We ran RPBE//PBE0-D3(BJ) on the gas-phase reaction Al(Me-amd)Cl2 → Al(CH3)Cl2 + CH3NCNCH3 (Me-amd: N,N'-dimethylacetamidinate) (remark: not checked against measurements) and found that its ΔH_298K of reaction is 205.6 kJ/mol.